Simulation summary

* Sc3Cu2Cd (P4/mmm): PET-OMAD-S (machine-learned potential) lowest optical phonon at the zone centre (negative if imaginary) 85.21 cm⁻¹